Simulation summary

Crystal; System; Functional; Remark; ¹⁷O NMR quadrupolar coupling C_Q (mean absolute value, averaged over 8 melt-quench models) [MHz]; Lowest per-sample mean magnitude of the ¹⁷O nuclear quadrupole coupling constant C_Q across 8 quenched samples [MHz]; Mean absolute C_Q(¹⁷O), max. of 8 quenched samples [MHz]; Scatter (1σ) of the mean size of the quadrupole coupling C_Q of ¹⁷O (over 8 quenched samples) [MHz]; Mean size of the quadrupole coupling C_Q of ⁶⁷Zn (mean over 8 quenched samples) [MHz]; Mean size of the quadrupole coupling C_Q of ⁶⁷Zn (lowest of 8 quenched samples) [MHz]
low-density non-crystalline InGaZnO4 (mass density 5.53 g/cm³); pristine; LAK on r²SCAN geometries; "such values missed their lab check; a learned potential made the glass"; 3.60; 3.46; 3.72; 0.11; 24.0; 21.7